DFT results

formula  theory  remark  result
a single W adatom on two layers of pseudomorphic Nb on Mo(110)  GGA-PBEsol  not checked against measurements; the added element's arrangement is assumed  hopping diffusion barrier in the easiest direction 0.409 eV
W monomer on Ta(110) with a quarter of the first-layer atoms replaced by Sb  RPBE  not checked against measurements; a lower route may have been missed; the adatom is metastable, as it's lower once it enters or rearranges the surface; it may sink or react before it hops; the adatom is partly embedded, or the surface buckles under it; the added element's arrangement is assumed  hopping diffusion barrier in the easiest direction 1.289 eV
single lead atom on the (100) face of copper  RPBE  the same calculation in r2SCAN+rVV10 missed its lab check on barriers  hopping diffusion barrier in the easiest direction 0.309 eV
single Au adatom on monolayer WSe2 under 3% of biaxial tension  r2SCAN+rVV10  this method missed its lab check on barriers  hopping diffusion barrier in the easiest direction 0.018 eV
single platinum atom on the (0001) face of hafnium  r2SCAN+rVV10  this method missed its lab check on barriers; the program warned about an electronic state; the slab's magnetism may be an artefact  hopping diffusion barrier in the easiest direction 0.367 eV
S adatom on single-layer 1T-PtS2  HSE06//r2SCAN+rVV10  the same calculation in r2SCAN+rVV10 missed its lab check on barriers  hopping diffusion barrier in the easiest direction 1.413 eV
single W adatom on monolayer h-BN under 3% of biaxial tension  GGA-PBEsol  the same calculation in r2SCAN+rVV10 missed its lab check on barriers; functionals disagree on its spin  hopping diffusion barrier in the easiest direction 0.043 eV
Ni adatom on single-layer 1T-SnS2  HSE06//r2SCAN+rVV10  the same calculation in r2SCAN+rVV10 missed its lab check on barriers; the program warned about an electronic state; may depend on the cell and k-mesh; assumes that the spin changes freely along the path  hopping diffusion barrier in the easiest direction 1.169 eV
a single Cr adatom on monolayer 1T-ZrS2  r2SCAN+rVV10  this method missed its lab check on barriers; may depend on the cell and k-mesh  hopping diffusion barrier in the easiest direction 0.634 eV
a single W adatom on Rh(111) under 3% of biaxial compression  RPBE  not checked against measurements  hopping diffusion barrier in the easiest direction 0.339 eV
isolated Cl adatom on the bare InAs(110) surface  GGA-PBEsol  the same calculation in r2SCAN+rVV10 missed its lab check on barriers  hopping diffusion barrier in the easiest direction 0.292 eV; hopping diffusion barrier in the second easiest direction 0.791 eV
single indium atom on the (111) face of nickel  RPBE  the same calculation in r2SCAN+rVV10 missed its lab check on barriers  hopping diffusion barrier in the easiest direction 0.027 eV
Sn adatom on single-layer 1T-PtSe2  GGA-PBEsol  the same calculation in r2SCAN+rVV10 missed its lab check on barriers  hopping diffusion barrier in the easiest direction 0.202 eV
Cu monomer on Al(111) with a quarter of the first-layer atoms replaced by Co  GGA-PBEsol  not checked against measurements; the adatom is partly embedded, or the surface buckles under it; the clean slab's structure differs between functionals; the added element's arrangement is assumed  hopping diffusion barrier in the easiest direction 1.587 eV; hopping diffusion barrier in the second easiest direction 1.872 eV; barrier for exchange with a surface atom 1.463 eV
one W adatom on strained Au(111) (εxx = εyy = +3%)  GGA-PBEsol  not checked against measurements; the adatom is metastable, as it's lower once it enters or rearranges the surface  hopping diffusion barrier in the easiest direction 0.310 eV; barrier for exchange with a surface atom 0.034 eV
a single In adatom on Si(100)-(2×1), with one H on each dimer atom  HSE06//r2SCAN+rVV10  the same calculation in r2SCAN+rVV10 missed its lab check on barriers; may depend on the cell and k-mesh  hopping diffusion barrier in the easiest direction 0.241 eV; hopping diffusion barrier in the second easiest direction 0.268 eV
single tin atom on the (100) face of silver  GGA-PBEsol  the same calculation in r2SCAN+rVV10 missed its lab check on barriers  hopping diffusion barrier in the easiest direction 0.626 eV; barrier for exchange with a surface atom 0.612 eV
a single Sn adatom on Pt(111)  r2SCAN+rVV10  this method missed its lab check on barriers; the program warned about an electronic state  hopping diffusion barrier in the easiest direction 0.190 eV
one Au adatom on strained Ir(111) (εxx = εyy = +3%)  GGA-PBEsol  not checked against measurements  hopping diffusion barrier in the easiest direction 0.192 eV
single V adatom on monolayer MoSe2  HSE06//r2SCAN+rVV10  the same calculation in r2SCAN+rVV10 missed its lab check on barriers  hopping diffusion barrier in the easiest direction 0.382 eV
a single Co adatom on Ru(0001) with Pt in a quarter of its top layer  r2SCAN+rVV10  not checked against measurements; the added element's arrangement is assumed  hopping diffusion barrier in the easiest direction 0.301 eV
single tungsten atom on the (0001) face of magnesium  GGA-PBEsol  the same calculation in r2SCAN+rVV10 missed its lab check on barriers; the adatom is metastable, as it's lower once it enters or rearranges the surface  hopping diffusion barrier in the easiest direction 0.052 eV; barrier for exchange with a surface atom 0.042 eV
single osmium adatom on the clean (001) face of tetragonal W2N isostructural with β-Mo2N  RPBE  the same calculation in r2SCAN+rVV10 missed its lab check on barriers; the adatom is metastable, as it's lower once it enters or rearranges the surface; the surface is metastable, as it has a lower form  hopping diffusion barrier in the easiest direction 1.408 eV
isolated Pd adatom on NH-terminated TiN(111) (1 ML NH on the sites of the next N layer)  RPBE  the same calculation in r2SCAN+rVV10 missed its lab check on barriers; an idealized termination  hopping diffusion barrier in the easiest direction 0.204 eV